{"formula": "Al4 Ba1 O7", "sg": "Pmn21, No. 31", "case": "nitrogen at the oxygen position (NO), Wyckoff position 4b at (0.22, 0.86, 0.33)", "xc": "HSE", "charge-state transition level (+3/+2) referenced to the VBM [eV]": 1.13, "charge-state transition level (+3/+2) under the CBM [eV]": 4.93, "charge-state transition level (0/-1) referenced to the VBM [eV]": 2.42, "charge-state transition level (0/-1) under the CBM [eV]": 3.64}